DFT results

hexagonal BaSrZr$_2$Te$_6$ (P$\bar{6}$m2) by GGA-PBE -> density of states within about 0.2 eV of the Fermi level 0.407 states/eV per atom
tetragonal Al$_3$As$_2$Sb (I$\bar{4}$m2) by PBE0 -> computed smallest direct gap 2.613 eV